Simulation summary

When the (110) Au2SiS3 surface [C222] is calculated with r²SCAN+rVV10, the surface energy per unit area is 0.4 J/m². We ran PBEsol on the (0001) Hf3C2Sb2 surface [P-3m1] and found that its surface energy per unit area is 0.0 J/m². We ran r2SCAN on the (10-12) ThCoAlH2 surface [P6_3/mmc] and found that its surface energy per unit area is 1.3 J/m². We ran r²SCAN+rVV10 on the (11-21) surface of B24SbAs23 [P31m] (remark: may be polar) and found that its surface energy per unit area is 1.9 J/m². We ran r2SCAN on the (111) surface of pyrochlore Lu2Ge2O7 [Fd-3m] (remark: may be polar) and found that its surface energy per unit area is 1.8 J/m². We ran r²SCAN+rVV10 on the (01-11) Pt2SbP7F24 surface [R3m] and found that its surface energy per unit area is 0.1 J/m². We ran r2SCAN on the (100) Na2GaAlO4 surface [I-4] and found that its surface energy per unit area is 1.4 J/m². When the (121) surface of LaIrO3 [Pnma] is calculated with r2SCAN, the surface energy per unit area is 1.6 J/m².